Simulation summary

GGA-PBEsol predicts that Pd3Cu2In (P-6m2) has a lowest optical phonon at the zone centre (negative if imaginary) of 47.72 cm⁻¹.

GGA-PBEsol predicts that Ti6Ga2C (P-62m) has a volume of 14.4 Å³/atom.

r2SCAN+D3(BJ)-ATM predicts that AlVO4 (aluminum orthovanadate) (Cmcm) has a calculated band gap of 3.54 eV.

GGA-PBEsol gives CaCdAsH (P63mc) (+1.5% uniaxial strain parallel to [11-20]) a lowest optical phonon at the zone centre (negative if imaginary) of 59.65 cm⁻¹.